Computed values

According to PBE, a (100)-oriented surface of monoclinic NaAg4Br5 (C2/m) (17.9 Å film) has a mean NN distance of 2.791 angstrom, a height difference between the highest and lowest nuclei in the film of 17.47 angstrom and a min. internuclear distance of 2.629 angstrom.

According to PBEsol, a (010)-oriented surface of orthorhombic HfZr2CN2 (Imm2) (6.9 Å film) has a mean NN distance of 2.224 angstrom, a height difference between the highest and lowest nuclei in the film of 4.664 angstrom and a min. internuclear distance of 2.144 angstrom.